Calculated properties

[r²SCAN+rVV10] Ru(0001) with hcp-site O at one-quarter-monolayer coverage in a (2×2) arrangement, band of the antisymmetric N-C stretch of CH3 bonded to N (mixed with the rock of CH3 bonded to N; the higher in wavenumber of 2 such; 2 modes per cell) at the reacting site after the step Hf(NMe2)4 → Hf(NMe2)3* + NMe2*, A_cell = 1.0 nm² (remark: such values missed their lab check in r2SCAN+rVV10; the product may have lower forms): ω_harm (intensity-weighted mean) = 1156 cm^-1
[GGA-PBEsol] hydroxylated α-cristobalite SiO₂(101) (single silanols, 4.9 OH/nm²), band of the Si-O stretch of OH bonded to Si (mixed with the motion of the slab's own bonds; the higher in wavenumber of 2 such; one mode per cell) at the reacting site before the step Al-O-H* + HfCl4 → Al-O-HfCl3* + HCl (earlier: AlMe3 monomer binds at O-H and loses Me as CH4, then H2O replaces the grafted group's Me with OH, releasing CH4 (twice)), A_cell = 1.6 nm² (remark: such values missed their lab check in r2SCAN+rVV10): ω_harm = 972 cm^-1
[r²SCAN+rVV10] (2×1)-reconstructed Ge(100) surface with each dimer capped by one SH and one H and all SH on the same side of the row, gain peak (mostly the umbrella of CH3 bonded to Si) in the infrared difference spectrum (after less before, reacting groups only, field normal to the surface, 20 cm-1 line width) of the step S-H* + SiMe3(NMe2) → S-SiMe3* + HNMe2, A_cell = 1.3 nm² (remark: the product may have lower forms): ω_harm = 1263 cm^-1
[rev-vdW-DF2] hydroxyl-terminated α-Al₂O₃(0001) (15.3 μ-OH/nm²), band of the scissor of CH2 bonded to C and Zn (one mode per cell) at the reacting site after the step O-SiMe3* + ZnEt2 → O-ZnEt* + SiMe3Et (earlier: SiMe3(NMe2) binds at O-H and loses NMe2 as HNMe2), A_cell = 1.4 nm² (remark: such values missed their lab check in r2SCAN+rVV10; the product may have lower forms): ω_harm = 1406 cm^-1
[GGA-PBEsol] (111) face of silicon with one hydrogen atom chemisorbed on each outermost atom, band of the bend of SiH bonded to three Si (8 modes per cell) at the reacting site after the step Si-H* + SiMe3(NMe2) → Si-SiMe3* + HNMe2, A_cell = 1.2 nm² (remark: the product may have lower forms): ω_harm (intensity-weighted mean) = 599 cm^-1
[r²SCAN+rVV10] β-Si₃N₄(0001) with NH₂ and NH coverages of 6.0 and 6.0 nm⁻², band of the bend of NH bonded to two Si (the highest in wavenumber of 3 such; one mode per cell) at the reacting site after the step N-H* + HfBr4 → N-HfBr3* + HBr, A_cell = 1.5 nm² (remark: such values missed their lab check in r2SCAN+rVV10; the product may have lower forms): ω_harm = 1268 cm^-1
[GGA-PBEsol] hydroxylated monoclinic HfO₂(1̄11) with terminal and bridging OH densities of 2.3 and 2.3 nm⁻² respectively, band of the wag of CH2 bonded to C and Ga (mixed with the rock of CH3 bonded to C; 2 modes per cell) at the reacting site after the step O-H* + GaEt3 → O-GaEt2* + C2H6, A_cell = 1.3 nm² (remark: such values missed their lab check in r2SCAN+rVV10; the product may have lower forms): ω_harm (intensity-weighted mean) = 1171 cm^-1
[r²SCAN] wurtzite gallium(III) nitride, boron dopant on a gallium site adjacent to interstitial nitrogen, charge 0, Cs symmetry, local vibrational mode: the 3rd highest of 10: harmonic vibrational wavenumber = 794 cm^-1, ν̃_harm (¹⁴N → ¹⁵N at the defect's N) = 790 cm^-1, harmonic LVM frequency for ¹⁰B instead of ¹¹B at the defect B site = 806 cm^-1, ν̃_harm (¹⁴N → ¹⁵N at an N 1.66 Å from the defect B) = 789 cm^-1
[GGA-PBEsol] bare Ir(111) surface, band of the antisymmetric Ru-C stretch of CH bonded to two C and Ru (mixed with the skeletal bend at CH bonded to two C and Ru; the higher in wavenumber of 2 such; 3 modes per cell) at the reacting site after the step Ru(EtCp)2 → C14H17Ru* + H* (Ru(EtCp)2 dissociates at a C-H bond of an ethyl's CH3), A_cell = 1.0 nm² (remark: such values missed their lab check in r2SCAN+rVV10; the product may have lower forms): ω_harm (intensity-weighted mean) = 447 cm^-1
[r²SCAN+rVV10] bare Mo(110), band of the C-C stretch of C bonded to three C and Ru (mixed with the antisymmetric deformation of CH3 bonded to C; one mode per cell) at the reacting site after the step Ru(dmbd)(CO)3 → Ru(dmbd)(CO)2* + CO* (dmbd = 2,3-dimethylbutadiene), 1.1 nm² cell (remark: such values missed their lab check in r2SCAN+rVV10; the product may have lower forms): ω_harm = 1420 cm^-1
[rev-vdW-DF2] amorphous InGaZnO₄ with 6.9 OH/nm², band of the bend of OH bonded to Ga (the higher in wavenumber of 2 such; one mode per cell) at the reacting site before the step O-H* + Si(OEt)4 → O-Si(OEt)3* + EtOH, A_cell = 1.2 nm² (remark: such values missed their lab check in r2SCAN+rVV10; one small patch, and a learned potential made the glass): ω_harm = 872 cm^-1